IrIn5 [I4/mcm]; optB88-vdW (remark: doubtful: it includes the strain energy of another functional's geometry); formation energy -0.03 eV/atom
B3NPAs (010) surface [Cm], film thickness 5.9 Å; r2SCAN+D4; ionization energy 5.83 eV
PdNiGe2 (010) surface [P21/m], film thickness 7.0 Å; HISS (remark: doubtful: it includes the strain energy of another functional's geometry); surface energy 1.44 J/m2
SrCoAsO6 [P312], neutral F_{i} center, 27-atom supercell; HSE06; calculated widest gap near the Fermi level 1.857 eV; calculated gap between filled and empty levels 1.857 eV; net spin moment of the cell 3 μB; largest spin moment on one atom 1.438 μB
MnFeGa (110) surface [I4mm], film thickness 7.3 Å; PBEsol (remark: doubtful: the cells may be in different spin or electronic states, so their differences needn't come from the stated change); largest spin moment on one atom 2.565 μB
BaAg3Sn (100) surface [I4mm], film thickness 9.9 Å; PBEsol; surface energy 0.76 J/m2
PrCo2Si2 [I4/mmm], (100) surface, 3.9 Å film; MS-PBEl (remark: doubtful: it includes the strain energy of another functional's geometry); surface energy 1.94 J/m2
ScIn2N3 [P-3m1], (10-10) surface, 11.3 Å film; r2SCAN; mean distance to the nearest neighbour 2.187 Å; distance between the film's outermost nuclei 10.04 Å; shortest distance between two atoms 2.006 Å